diamond cubic Si, complex of Zn on a lattice site and Zn on a lattice site, charge 0, spin 1, about D3d symmetry, nucleus: Si with 4 Si at 2.35 to 2.36 Å, 3.8 Å from the atom with the most spin, mean of 12 alike
functional: r²SCAN on HSE06 geometries
remark: the ground state is unsure; probably depends on the cell's size; the isotropic part lacks core polarization
Si-29 contact hyperfine constant: -3.22 MHz
²⁹Si anisotropic hyperfine parameter b (with A∥ = a + 2b): -1.36 MHz